First-principles data

Calculations on the (11-20) surface of 2H-BaNiO3 (P63/mmc) (ending in O over BaNiO, from the bulk band edges) with r2SCAN+U yield an ionisation energy of 6.10 eV. Calculations on Cu2FO4P (20-1) (C2/c) (O-terminated, with F beneath, from the bulk band edges) with HSE06 yield an ionisation energy of 9.72 eV. Calculations on TiO(SO4)·H2O (001) (P212121) (O-terminated, with OH beneath, from the bulk band edges) with r2SCAN yield an ionisation energy of 7.81 eV. With HSE06, we obtain for the (10-1) surface of Na6Be8O11 (P-1) (ending in Na over Na and O, from the bulk band edges) an ionisation energy of 4.01 eV. Calculations on As2Cd (100) (I4122) (terminated by 2 As, with As beneath, from the bulk band edges) with HSE06 yield an ionisation energy of 5.51 eV. Calculations on the (110) surface of CuGaTeSe (Cc) (ending in Se over Ga, Se and Ga, from the bulk band edges) with HSE06 yield an ionisation energy of 5.55 eV. Calculations on C5H3ClCuNS (100) (P21/c) (Cl-terminated, with H beneath, from the bulk band edges) with HSE06 yield an ionisation energy of 4.34 eV. Calculations on Gd2O7Si2 (001) (P-1) (O-terminated, with O and O beneath, from the bulk band edges) with r2SCAN yield an ionisation energy of 7.14 eV.